DFT results

Task: estimate the r²SCAN result for K2CuF6 (space group I4/mmm, #139).
Answer: volume 14.6 Å³/atom